Calculated properties

Cd2Zn2SeTe3 (P-4m2), gallium on the cadmium site, 1 in 8 by r²SCAN -> lattice constant a 4.385 Å, lattice constant c 12.53 Å, mean distance from the doped site to its 4 nearest neighbours 2.765 Å, change in volume per atom -0.086 %
Sc7CoBr12 (R-3), hafnium on the scandium site (next to 5 Br and 1 Co), 7.14% Hf by r²SCAN -> lattice constant a 13.93 Å, lattice constant c 9.602 Å, mean distance from the doped site to its 6 nearest neighbours 2.723 Å, change in volume per atom -0.429 %
Cu6GaO8 (I4/mmm), cobalt on the copper site, 1 in 12 by r²SCAN -> lattice constant a 6.345 Å, lattice constant c 9.052 Å, mean distance from the doped site to its 4 nearest neighbours 1.815 Å
MgZnSSe (Pm) by r²SCAN -> lattice constant a 6.945 Å, lattice constant b 4.001 Å, lattice constant c 13.07 Å, β of the conventional cell 90.31 °